Simulation summary

PBE0-D3(BJ) run on gaseous OCHNCO finished: dipole moment = 1.88 D, HOMO energy = -8.69 eV, theoretical HOMO-LUMO gap = 6.97 eV, zero-point energy = 86.1 kJ/mol, standard entropy at 298 K = 294 J/(mol K)